Computed values

We ran PBEsol on HSE06 geometries on a Ga_Al-Li_Al pair in wurtzite aluminum nitride (P6_3mc) (charge 0, spin 1, about Cs symmetry, nucleus: Al with 4 N at 1.87 to 1.92 Å, 1.92 Å from the atom with the most spin) (remark: the isotropic part lacks core polarization) and found that its a_iso(²⁷Al) is -9.09 MHz and its ²⁷Al anisotropic hyperfine constant b (A∥ = a + 2b) is 0.52 MHz.